First-principles data

| Compound | Space group | Case | Method | Remark | Result |
|---|---|---|---|---|---|
| cubic AsGa | F-43m, no. 216 | As_Ga at the (110) APB, after in-plane rigid-body translation from the ideal structure, charge state 0, relative to the same site in the bulk | PBEsol on rescaled r2SCAN geometries (VASP) | not checked against measurements; the reference site may not be converged | site energy at 0.9 Å from the fault center with 1 Ga and 3 As neighbors -0.267 eV; site energy ΔE for 4-fold As coordination, 3.0 Å from the central plane of the planar defect -0.165 eV |
| hexagonal CSi | P6$_3$mc, no. 186 | substitutional B on the C site at the (5,3) triple Shockley stacking fault on the (0001) plane, 4H polytype, Zhdanov notation read towards the Si face, charge state -1, referenced to its bulk cubic site on the lower-energy side of the polar fault | HSE06 on r2SCAN geometries (VASP) | not checked against measurements; uncertain by about 0.01 eV from the potential step across the fault | site energy at 0.9 Å from the fault center toward the cation face (cubic stacking) 0.065 eV; segregation energy E$_{seg}$ (negative if favorable) in locally cubic stacking, 1.6 Å from the fault center on the anion-face side 0.161 eV |